F_i defect in amorphous In-Zn oxide, cation ratio In:Zn = 1:5, site where it relaxes to a fluoride ion in the -1 charge state, d(F–Zn) = 2.12, 2.15, 2.19 Å, EF = EC, μ_F = ½E(F2) by DFT-r2SCAN (remark: a learned potential made the glass; not checked against measurements; one site in one model) => formation energy (charge -1) -3.03 eV
unsupported (010) nanosheet comprising 6 cationic layers of antipolar Pbca-HfO2, hkl for a 10.0 × 5.2 × 5.0 Å cell, ε_biax = +1.5%, bare by PBEsol on r2SCAN+rVV10 geometries (remark: not checked against measurements; it may have no barrier to the lower form; only metastable) => surface energy (mean of both faces, relative to the equally strained crystal) 1.64 J/m², energy relative to the bulk monoclinic (P21/c) phase without strain 503.4 meV per cation, magnitude of the difference between its faces' vacuum levels 0.00 eV
hexagonal MoP (molybdenum phosphide) (space group #187), unsupported 0.65-nm-thick nanosheet with (11-20) faces, made, 4 atomic planes, ordered array of 5.6 F adatoms per nm² on the upper surface, at 300 K, current flow in the [0001] direction by PBEsol + non-self-consistent spin-orbit coupling on rescaled r2SCAN geometries (remark: not checked against measurements) => ballistic conductance per width (Fermi level shifted by -0.2 eV) 7.40 G₀/nm, ballistic conductance per width (Fermi level shifted by -0.1 eV) 7.88 G₀/nm, ballistic conductance per width (Fermi level shifted by +0.1 eV) 4.05 G₀/nm, ballistic conductance per width (Fermi level shifted by +0.2 eV) 4.88 G₀/nm
3R-molybdenum(IV) sulfide, I atom occupying a S lattice site, site 3a, first coordination shell 3 × Mo, average site–Mo distance 2.40 Å by r2SCAN+rVV10 with HSE06 band edges (remark: this method missed its lab check on levels) => zero phonon line (hole capture at charge 0) 1.02 eV, relaxation energy (hole capture at charge 0) 0.05 eV, emission width at 300 K (hole capture at charge 0) 0.12 eV
(2×1)-reconstructed silicon (100) surface with one hydrogen atom bonded to each dimer atom, one impact of a neutral 15 eV Ar atom, impinging normally, impact parameters 1.92 Å (Si, 1.2 Å below the top) and 0.14 Å (Si, 2.5 Å below the top), slab 0 K, at the peak-force instant for the projectile by DFT-r2SCAN (remark: not checked against measurements; one trajectory, not a mean) => potential energy (relative to the slab at rest and the projectile far away) 9.21 eV
hydrolysis of the Ge–O bond in the SiGe cluster model GeH(SiH3)2-OH by H2O in aqueous solution, model with 3 extra explicit waters, reacting associatively in pure water by ωB97M-V/SMD//B3LYP-D4 (remark: this method missed its lab check) => Gibbs energy barrier at 25 °C (largest rise from the reactants or any minimum reached first) 103.4 kJ/mol, log10 of the Eyring rate per bond in s⁻¹ (25 °C, in pure water) -5.3
tetragonal HfSiO4 (hafnium orthosilicate) (space group #141), Sn atom occupying a Hf lattice site, charge -1, spin 1/2, about D2d symmetry, nucleus: Hf with 8 O at 2.08 to 2.27 Å, 6.59 Å from the atom with the most spin, mean of 4 alike by DD-PBE0 on HSE06 geometries (remark: this charge is never the stable one) => net spin on the atom (in its Voronoi cell) 0.001 electrons
AlN (aluminum nitride), Zn atom occupying an Al lattice site, +1 charge state, spin-1, near-Cs symmetry by DFT-HSE06 => net spin on all the Al atoms 0.00 electrons, net spin on all the N atoms 1.90 electrons, net spin on all the Zn atoms 0.10 electrons
near-interface O vacancy in GeO2/Ge(001), 1.9 Å into the amorphous GeO2 from interface 1, total charge +1, reaction: Ge-H-Ge → Ge-Ge + H on a nearby anion by HISS (remark: one path at one site in one model; not checked against measurements) => forward barrier 1.72 eV
the reaction Ir(C2H4)2(acac)* → Ir(CH3C(O)CC(CH3)O)(C2H4)2* + H* on Ir(211) precovered with 7.7 CO per nm², 1.82 nm² cell, acac: acetylacetonate by harmonic transition-state theory on RPBE//rev-vdW-DF2 (remark: may be too fast, as any rise to the separated fragments isn't counted) => log10 of the reaction probability per collision from the gas (300 °C, if the layer doesn't block it) -45.0
cubic SrTiO3 (Pm-3m) with Ta on 6.25% of the Ti sites (1.0×10²¹ cm⁻³), periodic array of neutral dopants, at the undoped r2SCAN lattice, no spin-orbit coupling by HSE06 on r2SCAN geometries (remark: not checked against measurements) => calculated band gap of the undoped host 3.306 eV
amorphous phase of In-Ga-Zn-O with 2:1:2 cation stoichiometry, In atom (bonded to 6 O; to 5 O without the defect; 2.67 Å from the defect) at interstitial H (charge +1; as a hydroxyl; nearest metals Zn at 2.4 Å, In at 2.7 Å, In at 2.7 Å, In at 2.8 Å and Zn at 2.9 Å) by DFT-r2SCAN (remark: such values missed their lab check, which had only other elements; a learned potential made the glass) => quadrupole coupling C_Q of ¹¹⁵In 197 MHz, field-gradient asymmetry η 0.83
bare amorphous InGaZnO4, one impact of a neutral 25 eV Ar atom, polar angle 0°, aim offset 0.1 Å from the middle of the largest open gap between the top atoms, incoming line 1.13 Å from O (1.8 Å below top) and 1.83 Å from Zn (2.4 Å below top), 0 K substrate, at the moment the projectile feels the largest force by DFT-r2SCAN (remark: not checked against measurements; one trajectory, not a mean; a learned potential made the glass) => potential energy (relative to the slab at rest and the projectile far away) 13.78 eV
polar Pca2₁ Hf0.5Zr0.5O2 containing Al on 12.5% of cation sites together with compensating O-site vacancies on 3.12% of O sites, εxx = εyy = -2% referred to the polar phase's (001) plane, this phase's own lowest-energy orientation, one SQS realization, Hf14Zr14Al4O62 by DFT-PBEsol (remark: not checked against measurements) => energy relative to the monoclinic film 69.2 meV per formula unit
the aqueous half-reaction [TeO2(OH)4]²⁻ + 2 H⁺ + 2 e⁻ ⇌ [TeO3]²⁻ + 3 H2O by PBE0-D3(BJ)/SMD//B3LYP-D4 with no outer waters (remark: the same calculation in ωB97M-V/SMD missed its lab check; the method's mean absolute error on like measurements is 0.38 V) => standard reduction potential vs SHE 0.97 V
the gas-phase dissociative electron attachment e⁻ + GaCl2(iPr-amd) → GaCl(iPr-amd) + Cl⁻, iPr-amd: N,N'-diisopropylacetamidinato by r2SCAN-D4//ωB97X-D3(BJ) (remark: not checked against measurements) => thermochemical threshold energy at 0 K 0.92 eV
clean anatase TiO2(101), O atom (bonded to C, and to Ti of the surface) of intact adsorbed CoCp(CO)2, adsorbed at an areal density of 0.86/nm² by HSE06 ΔSCF on r2SCAN+rVV10 geometries (remark: not checked against measurements) => core-level O 1s binding-energy shift (relative to O bonded to C in gaseous CoCp(CO)2) -0.14 eV
a-In-Zn-O (cation ratio In:Zn = 1:3), O atom (bonded to 1 In and 3 Zn at 1.89 to 2.10 Å), quenched, defect-free, sample ID 7 by HSE06 on r2SCAN geometries (remark: such values missed their lab check; a learned potential made the glass) => quadrupole coupling C_Q of ¹⁷O -4.00 MHz
Al (space group Fm-3m), kink in the B step (close-packed, with a triangular microfacet) on the (111) surface, unreconstructed, from the vicinal (13 15 7) surface with kinks 9.9 Å apart and terraces 8.2 Å wide by DFT-PBEsol (remark: the same calculation in r2SCAN+rVV10 missed its lab check; not converged with the slab's thickness or the k-mesh) => kink formation energy 88 meV, mean distance between thermal kinks (estimated at 25 °C for independent kinks) 4.6 nm, mean distance between thermal kinks (estimated at 200 °C for independent kinks) 1.5 nm, mean distance between thermal kinks (estimated at 400 °C for independent kinks) 0.93 nm
Mo(110) + 0.5 ML O (3-fold hollow, 2×1), one impact of a neutral 35 eV Ar atom, 0° incidence, targeted 0.1 Å from the center of the widest gap between the uppermost atoms, passing 1.57 Å from Mo at −0.1 Å and 1.60 Å from Mo at −0.1 Å relative to the top, 0 K slab by r2SCAN molecular dynamics (remark: not checked against measurements; one trajectory, not a mean) => kinetic energy of the reflected Ar 4.68 eV, share of its energy that the reflected Ar keeps 13.4 %, exit angle of the reflected Ar (from the normal) 11 degrees, scattering angle of the reflected Ar (from its incident direction) 169 degrees
aqueous conversion of [Zn(C2H6O7P2)(H2O)4] (octahedral, singlet, ligand bound by 2 phosphoryl O, protonated at alcohol O and phosphoryl O ×2) to [Zn(C2H6O7P2)(H2O)4] (trigonal bipyramidal, singlet, ligand bound by 1 phosphoryl O, protonated at alcohol O and phosphoryl O ×2), ligand, in any protonation state: 1-hydroxyethane-1,1-diphosphonate by LC-ωPBE-D3(BJ)/SMD//B3LYP-D4 with no outer waters (remark: not checked against measurements) => standard Gibbs energy change at 25 °C 15.5 kJ/mol
diffusion of the pair of substitutional P and a vacancy on Cu sites along the Σ5 (310)[001] symmetric tilt grain boundary in θ-CuAl2 by DFT-PBEsol (remark: not checked against measurements) => segregation energy from the same defect in bulk CuAl2 (negative if bound) -0.64 eV
cubic AlP (aluminium phosphide) (space group #216), under uniaxial tension along [100], all other stress components relaxed by DFT-PBEsol => true tensile stress (at 30% tensile strain) 29.4 GPa
a-In-Ga-O (cation ratio In:Ga = 2:1), O atom (bonded to 2 In and 1 Ga; 3.50 Å from the defect) at an O vacancy holding two H (charge 0; as two H on metals; the missing O was bonded to 4 In; nearest metals In at 2.2 Å, In at 2.2 Å, In at 2.3 Å, In at 2.4 Å and Ga at 3.7 Å) by DFT-r2SCAN (remark: such values missed their lab check; a learned potential made the glass) => quadrupole coupling C_Q of ¹⁷O 5.61 MHz, field-gradient asymmetry η 0.43
an adlayer of Me-amd on Al/Cu-terminated η2-CuAl(001) (axes b < c < a), 1.48 nm² cell, Me-amd: N,N'-dimethylacetamidinate by r2SCAN+rVV10//rev-vdW-DF2 (remark: not checked against measurements) => mean formation energy per adsorbate (0.7 per nm², against CH4(g), NH3(g) and H2(g)) 2.58 eV, mean formation energy per adsorbate (1.4 per nm², against CH4(g), NH3(g) and H2(g)) 2.63 eV, mean formation energy per adsorbate (2.0 per nm², against CH4(g), NH3(g) and H2(g)) 2.71 eV, mean formation energy per adsorbate (2.7 per nm², against CH4(g), NH3(g) and H2(g)) 2.77 eV, mean formation energy per adsorbate (3.4 per nm², against CH4(g), NH3(g) and H2(g)) 3.07 eV
the aqueous cleavage of the Si-Ge bond of Si(OH)3-GeH3 (a cluster model of SiGe) by OH⁻ with N(CH3)4⁺, 3 further explicit waters, etchant at 1 mol/L, its parts already together, associative path by ωB97M-V/C-PCM//B3LYP-D4 (remark: this method missed its lab check; ωB97M-V's barriers for Ge and SiGe are far above those from measured etch rates) => Gibbs energy barrier at 25 °C (largest rise from the reactants or any minimum reached first) 63.1 kJ/mol, log10 of the Eyring rate per bond in s⁻¹ (25 °C, 1 mol/L of preassociated etchant) 1.7
reactant complex of the gas-phase abstraction Rh(Me-amd)(CO)2 + F → Rh(CH3NC(CH3)NCH2)(CO)2 + HF, doublet; Me-amd: N,N'-dimethylacetamidinate by r2SCAN-D4//ωB97X-D3(BJ) (remark: not checked against measurements) => enthalpy at 298 K relative to the separated reactants -258.4 kJ/mol
amorphous In-Ga-Zn oxide (In:Ga:Zn = 2:3:1), O atom (bonded to 1 In, 1 Ga and 1 Zn; 2.99 Å from the defect) at an O vacancy (charge 0; the missing O was bonded to 1 In, 1 Ga and 1 Zn; nearest metals In at 1.8 Å, Ga at 2.0 Å, Zn at 2.2 Å, In at 3.3 Å and In at 3.5 Å) by DFT-r2SCAN (remark: not checked against measurements; a learned potential made the glass; includes a lasting rearrangement of the glass; with the core hole its sign may differ) => initial-state O 1s binding-energy shift (relative to its element's mean in the defect-free film) -0.42 eV, initial-state O 1s binding-energy shift (relative to the same atom without the defect) 0.04 eV
Si₂Ge≡Si• centre near the interface of SiO2 on Si0.5Ge0.5(001) pseudomorphically strained to Si, 0.8 Å into the Si0.5Ge0.5 from interface 2, total charge +1, reaction: Si-H + H in a bond of the channel → bare Si + H2 by DFT-HSE06 (remark: one path at one site in one model; the H2 is bound to the site; the reactants have a lower arrangement; this method missed its lab check) => forward barrier 0.81 eV, reaction energy (final less initial state) 0.46 eV
gas-phase ion-pair formation e⁻ + La(NEtMe)2(OH) → La(NEtMe)(OH)⁺ + NEtMe⁻ + e⁻ by B2GP-PLYP-D3(BJ)//ωB97X-D3(BJ) (remark: not checked against measurements) => thermochemical threshold energy at 0 K 7.51 eV
tetragonal ZrSiO4 (zirconium orthosilicate) (space group #141), N atom occupying an O lattice site paired with a N atom occupying an O lattice site, defect charge of 0 by DFT-r2SCAN => Bader charge of O (mean over 2 atoms 2.8 Å from the defect's centre) -1.48 e, Bader charge of O (one atom 2.9 Å from the defect's centre) -1.48 e, Bader charge of O (one atom 3.2 Å from the defect's centre) -1.48 e, Bader charge of O (one atom 3.3 Å from the defect's centre) -1.49 e, Bader charge of O (mean over 2 atoms 3.4 Å from the defect's centre) -1.50 e, Bader charge of O (one atom 3.5 Å from the defect's centre) -1.49 e
solid Sn(C7H5O2)2(Me)2 (C7H5O2 has SMILES O=c1cccccc1[O-]), molecular crystal, space group P21/c, 4 formula units per primitive cell by PBE0-D4//rev-vdW-DF2 (remark: the same calculation in rev-vdW-DF2 missed its lab check on differences between like compounds; melting and decomposition are ignored; this method overstates metal-organics' vapor pressures, on average over tenfold) => log10 of the vapor pressure in Pa (25 °C) -4.8, log10 of the vapor pressure in Pa (125 °C) 0.9, log10 of the vapor pressure in Pa (175 °C) 2.7, log10 of the vapor pressure in Pa (225 °C) 4.2, sublimation temperature at a vapor pressure of 1 Torr 431 K